compound & symmetry & method & field gradient Vzz (Ir) [×10²¹ V/m²] & field gradient's asymmetry (Ir) & quadrupole coupling size (Ir) [MHz] & highest NQR line (Ir) [MHz] \\
\hline
Cr2IrB2 & Cmcm & r²SCAN & 17.4 & 0.12 & 343 & 172 \\